- rutile RhO$_{2}$, +1.5% uniaxial strain along [110]: DFT (PBEsol) mean transverse strain -0.254 %
- Cd$_{3}$Zn$_{3}$Se$_{2}$Te$_{4}$ [P3m1], +1% uniaxial strain along [1-100]: DFT (PBE) mean transverse strain -0.298 %
- MgCdTe2 [P4/mmm], -0.5% uniaxial strain along [001]: DFT-LDA mean transverse strain 0.129 %
- Ga$_{3}$AlO$_{6}$ [R3], -0.75% uniaxial strain along [0001]: DFT (PBEsol) mean transverse strain 0.172 %
- ilmenite NiTiO$_{3}$ [R-3], -2.4% uniaxial strain along [1-100]: DFT (PBE) mean transverse strain 0.819 %
- Er$_{2}$CuAl$_{3}$ [R-3m], +0.8% uniaxial strain along [0001]: DFT-LDA mean transverse strain -0.217 %
- Cd$_{2}$Bi$_{2}$Te$_{5}$ [P-3m1], -0.75% uniaxial strain along [1-100]: rev-vdW-DF2 mean transverse strain 0.244 %
- Co$_{4}$GeSi$_{3}$ [R3], +1% uniaxial strain along [0001]: DFT (PBEsol) mean transverse strain -0.281 %